Computed values

SnHf2S3Se3 (R3, No. 146) by LDA (remark: without LO-TO splitting) => highest phonon wavenumber at q = 0 (without LO–TO splitting) 317 cm-1